Computed values

* MoSTe [#8], Sc dopant on a Mo site (site 1 of 3), 1-in-9 replacement: GGA-PBE (remark: doubtful: it includes the strain energy of another functional's geometry) energy of substitution -0.07 eV
* GaHf5Sn3 [#193], Sc dopant on a Hf site (8-fold site), 1-in-20 replacement: MACE-MPA-0 (machine-learned potential) energy of substitution -0.28 eV